| crystal | symmetry | method | calculated smallest valence-to-conduction band gap at the same k-point [eV] |
|---|---|---|---|
| Ge<sub>2</sub>Te<sub>5</sub> | C2/m | DFT-r2SCAN | 0.178 |